* MnPd0.75Ni0.25 [P4/mmm, #123], random mixed crystal: DFT (r2SCAN) mixing energy 32.1 meV per atom, regular-solution interaction parameter 0.342 eV per shared site, spin magnetisation per atom 0.00 Bohr magnetons per atom, ρ_calc 8.83 g/cc, volume expansion relative to Vegard's rule -0.8 %